We ran ωB97M-V//r2SCAN+rVV10 with a CCSD(T) cluster correction on the reaction O-GaEt2* + H2O + H2O → O-GaEt(OH)* + C2H6 + H2O (co-reactant's ligand exchange; following O-H* + GaEt3 → O-GaEt2* + C2H6; the grafted Ga is bonded to one O and one OH of the surface) on SiO2(101) surface (α-cristobalite) bearing 4.9 OH/nm² as single silanols (surface cell area 1.63 nm²) (remark: r2SCAN+rVV10 missed its lab check on barriers) and found that its activation barrier (from the adsorbed state) is 1.32 eV, its transition-state energy (relative to the separated reactants) is -0.08 eV and its reverse barrier (from the adsorbed products) is 0.94 eV.

When the etch step (*Si)3SiCl + H2O(g) + H2O(g) → (*Si)3Si(OH) + HCl(g) + H2O(g) (H2O replacing Cl, with a second H2O as the proton's relay) on Si(111) covered by 1 ML Cl (one per top Si atom) (surface unit cell of 1.15 nm²) is calculated with RPBE//r2SCAN+rVV10 (remark: r2SCAN+rVV10 missed its lab check on barriers), the activation barrier (from the adsorbed state) is 1.54 eV, the transition-state energy (relative to the separated reactants) is 1.45 eV, the reverse barrier (from the adsorbed products) is 1.61 eV and the overall barrier (largest rise from any state to a later one, desorption included) is 1.71 eV.